Within RPBE, a threefold-coordinated Ga with a dangling bond, bonded to two As and one O, near the interface of Al2O3 on the cation-terminated In0.5Ga0.5As(001) surface (0.5 Å into the In0.5Ga0.5As from interface 1, the upper cation-terminated (001) face of In0.5Ga0.5As against Al2O3, total charge 0, reaction: among the atoms of Ga• + HCl, a step that breaks As-In, In-O, O-Al and Cl-H and forms In-O, In-Cl, Ga-H and Al-O) (remark: one path at one site in one model; an end point may not be fully relaxed; the reactants have a lower arrangement; not checked against measurements) is found to have an energy of the initial state relative to the neutral dangling bond alone and HCl in the gas of 0.73 eV.
Within HSE06, a Si dangling bond back-bonded to three Si atoms near the SiO2/Si(001) interface (model 3) (0.8 Å into the Si from interface 2, total charge 0, reaction: Si• + HCl → Si-Cl + H) (remark: one path at one site in one model; the start was held apart, and is no minimum; the released atom ends up bonded, not free; may include a change elsewhere in the stack; not checked against measurements) is found to have an energy of the initial state relative to the neutral dangling bond alone and HCl in the gas of 1.03 eV.